Relaxed structures from a DFT study of these cases:
- the reaction Mg* + F* + H2O(g) → Mg(OH)* + HF(g) at a top Mg atom (originally bonded to 5 F) on MgF2(110)
- the reaction Mg(OH)* + F* → Mg vacancy + MgF(OH)(g) at a top Mg atom (originally bonded to 5 F) on MgF2(110)
- the reaction Mg* + 2 F* → Mg vacancy + MgF2(g) at a top Mg atom (originally bonded to 5 F) on MgF2(110)
- the reaction Mg* + 2 F* + H2O(g) → Mg vacancy + MgF(OH)(g) + HF(g) at a top Mg atom (originally bonded to 5 F) on MgF2(110)
- the vacancy left by removing a top Mg atom (originally bonded to 5 F) and 2 F on MgF2(110)
- the etch reaction MgF2(s) + H2O(g) → MgF(OH)(g) + HF(g) of bulk MgF2 (P42/mnm)
- a top Mg atom (originally bonded to 5 F) carrying 1 OH (the surface has 1 F fewer) on MgF2(110)

They can include metastable forms and reference structures, such as a clean host or a free molecule. Learned potentials proposed many of the starting structures, and made any amorphous part.

A slab (95 F, 1 H, 48 Mg and 1 O atoms), relaxed in r2SCAN+rVV10 with the first 40 atoms held:
145
Lattice="13.0206 0 0 6.5103 12.1487 0 0 0 30" pbc="T T F"
F 0.002 -0.001 6
F 6.512 -0.001 6
F 6.512 3.036 6
F 13.023 3.036 6
F 6.512 6.074 6
F 13.022 6.073 6
F 6.512 9.111 6
F 13.022 9.111 6
Mg 6.51 1.518 7.135
Mg 13.02 1.518 7.135
Mg 6.51 4.555 7.135
Mg 13.02 4.555 7.135
Mg 6.51 7.592 7.135
Mg 13.02 7.592 7.135
Mg 6.51 10.629 7.135
Mg 13.02 10.629 7.135
F 2.028 1.517 7.167
F 4.482 1.518 7.162
F 8.538 1.517 7.167
F 10.992 1.518 7.162
F 4.481 4.555 7.162
F 8.538 4.554 7.167
F 10.992 4.554 7.162
F 15.048 4.555 7.167
F 4.481 7.592 7.163
F 8.538 7.591 7.167
F 10.992 7.591 7.162
F 15.048 7.592 7.167
F 8.538 10.629 7.167
F 10.992 10.629 7.162
F 15.048 10.629 7.167
F 17.503 10.629 7.162
Mg 3.255 -0.001 7.346
Mg 9.765 -0.001 7.346
Mg 3.255 3.036 7.346
Mg 9.765 3.036 7.346
Mg 3.255 6.074 7.346
Mg 9.765 6.073 7.346
Mg 9.765 9.11 7.346
Mg 16.275 9.111 7.346
F 6.502 -0.001 8.549
F 13.014 -0.001 8.548
F 6.502 3.036 8.55
F 13.014 3.036 8.548
F 6.5 6.073 8.551
F 13.013 6.074 8.551
F 6.503 9.11 8.551
F 13.011 9.111 8.551
F 3.273 0.001 9.263
F 9.784 -0.001 9.257
F 3.273 3.035 9.263
F 9.784 3.037 9.258
F 3.27 6.069 9.26
F 9.782 6.076 9.258
F 9.78 9.115 9.26
F 16.293 9.108 9.258
F 1.305 1.518 10.508
Mg 3.265 1.518 10.542
F 7.821 1.518 10.505
Mg 9.775 1.518 10.532
Mg 6.526 3.038 10.53
Mg 13.034 3.039 10.527
Mg 3.258 4.55 10.541
F 7.818 4.561 10.505
Mg 9.773 4.557 10.53
F 14.325 4.559 10.512
Mg 6.516 6.073 10.534
Mg 13.028 6.075 10.535
F 7.815 7.592 10.518
Mg 9.77 7.595 10.532
F 11.728 7.593 10.55
F 14.325 7.592 10.518
Mg 16.281 7.59 10.532
Mg 6.518 9.109 10.535
Mg 13.027 9.112 10.534
F 7.814 10.625 10.512
Mg 9.768 10.634 10.541
F 14.328 10.623 10.505
Mg 16.283 10.627 10.53
Mg 6.523 12.146 10.527
Mg 13.036 12.147 10.53
F 5.222 1.518 10.562
F 11.733 1.518 10.556
F 5.216 4.549 10.559
F 11.73 4.553 10.551
F 5.218 7.592 10.55
F 11.727 10.636 10.559
F 18.241 10.632 10.551
F 3.205 0.005 11.822
F 3.205 3.031 11.822
F 9.753 3.039 11.802
F 9.759 6.075 11.806
F 16.269 6.074 11.808
F 9.759 9.111 11.808
F 16.27 9.109 11.806
F 16.264 12.145 11.802
F 0.064 0.001 12.513
F 13.086 3.035 12.513
F 6.599 3.053 12.506
F 6.549 6.077 12.518
F 13.059 6.071 12.521
F 6.548 9.113 12.52
F 13.061 9.108 12.517
F 13.109 12.132 12.506
Mg 3.297 0.009 13.743
F 4.566 1.518 13.705
Mg 3.295 3.027 13.743
Mg 9.787 3.04 13.713
Mg 3.275 6.072 13.719
Mg 9.786 6.076 13.717
Mg 9.785 9.113 13.719
Mg 16.297 9.109 13.718
Mg 16.298 12.144 13.713
F 11.014 1.518 13.826
Mg 6.547 1.518 13.902
F 8.57 1.517 13.943
Mg 13.029 1.517 13.884
F 4.511 4.561 13.87
Mg 6.536 4.556 13.93
F 8.565 4.556 13.939
F 11.018 4.559 13.862
Mg 13.047 4.552 13.94
F 15.074 4.561 13.945
F 4.505 7.591 13.884
Mg 6.531 7.594 13.935
F 8.56 7.593 13.924
F 11.015 7.593 13.884
Mg 13.042 7.59 13.935
F 15.071 7.592 13.924
Mg 6.537 10.633 13.939
F 8.563 10.623 13.945
F 11.021 10.624 13.87
Mg 13.046 10.629 13.93
F 15.076 10.628 13.939
F 17.529 10.626 13.862
O 2.101 1.517 14.303
F 6.484 0.008 15.054
F 12.954 0.014 15.07
F 6.485 3.028 15.054
F 12.954 3.022 15.07
F 6.517 6.073 15.069
F 13.02 6.071 15.074
F 6.509 9.113 15.073
F 13.027 9.111 15.069
H 1.841 1.517 15.233

A molecule (1 F, 1 H, 1 Mg and 1 O atoms), relaxed in r2SCAN+rVV10:
4
pbc="F F F"
Mg 0.504 0.441 -0.033
F 1.785 1.624 -0.159
O -0.75 -0.773 0.127
H -1.54 -1.293 0.066
